MgZn2SeTe2 [Imm2], (010) surface, 4.3 Å film by PBEsol -> ionisation energy 5.40 eV
Al<sub>3</sub>Ag [R-3m, rhombohedral], (010) surface, 7.2 Å slab by r2SCAN (remark: doubtful: it includes the strain energy of another functional's geometry) -> surface formation energy 0.95 J m-2
CdI2-type MgI<sub>2</sub>, 2D form, 3L by HSE06@PBE -> ionisation energy 6.97 eV
CsSbF<sub>6</sub> [R-3, rhombohedral] by HSE06@PBE -> theoretical band gap E<sub>g</sub> 7.38 eV
Al<sub>6</sub>Pt<sub>3</sub>Ir [P3m1, trigonal], point defect Va<sub>Pt</sub> (q = 0) (site 1 of 3), supercell size: 30 atoms, reference: pure elements by PET-OMAD-S (machine-learned potential) -> energy of formation 3.09 eV
Hg<sub>3</sub>Cd<sub>3</sub>S<sub>2</sub>Se<sub>4</sub> [P3m1, trigonal] by r2SCAN -> a 4.303 Å, unit-cell edge length c 21.06 Å
Ti4Si3Ge [Pmmm] by PBEsol -> a 3.616 Å, b-axis lattice constant 4.257 Å, unit-cell edge length c 7.556 Å
In<sub>2</sub>NAs [P3m1, trigonal], (11-20) surface, 5.8 Å slab by PET-OMat-S (machine-learned potential) -> surface formation energy 0.37 J m-2
ZrSSe [P3m1], sheet, 1 layer by rev-vdW-DF2 -> nearest-neighbor distance averaged over all atoms 2.609 Å, vertical height h between the lowest and highest atoms 3.030 Å, a 3.722 Å
SnGe2N4 [P21/m], Al substituting for Ge (site 2 of 2), 1 in 8 by PBEsol -> M<sub>tot</sub> per cell 0.907 μB, maximum atom-resolved spin moment 0.165 μB
FeB-type HfSi, point defect Va<sub>Hf</sub> (q = 0), supercell of 32 atoms by r2SCAN -> electronic density of states near the Fermi level (within about 0.4 eV) 0.333 states/eV per atom
Mg<sub>3</sub>Cs<sub>3</sub>Br<sub>7</sub>Cl<sub>2</sub> [C2/m, monoclinic] by PBEsol -> ΔH<sub>f</sub> -1.85 eV per atom
TiTaSi<sub>2</sub> [R-3m, rhombohedral], (11-20) surface, 7.1 Å slab by PBEsol -> surface formation energy 2.05 J m-2
Bi<sub>4</sub>Sb<sub>2</sub>Te<sub>9</sub> [C2/m, monoclinic], 2D form, 1 monolayer by PET-OMAD-S+D3(BJ) (machine-learned potential) -> cleavage energy E<sub>cl</sub> 0.73 J m-2
Cs<sub>3</sub>SbAsI<sub>9</sub> [P3m1, trigonal] by PBE -> volume 47.5 Å³ per atom
InGaPAs [P3m1], (11-20) surface, 8.3 Å film by HSE06@PBE -> theoretical minimum direct band gap 1.966 eV